First-principles data

At the r2SCAN+rVV10 with HSE06 band edges level, Pm-3m TbHg(110) on I41/amd YPO4(110) (remark: this method failed a lab check: a barrier's change between two metals on one substrate; 4f levels left out) shows a φBn of 2.37 eV and a φBp of 5.50 eV.